PBEsol+DMFT gives VPd₂Ag (P4/mmm) a largest lasting moment of a d shell in the paramagnet of 0.905 μB, a largest instantaneous moment of a d shell of 2.155 μB and a mass enhancement of the quasiparticles of 1.619.

PBEsol+DMFT predicts that TiS₃ (Cmcm) (under biaxial strain of -0.75% in the (010) plane) has a largest lasting moment of a d shell in the paramagnet of 0.075 μB and a largest instantaneous moment of a d shell of 1.487 μB.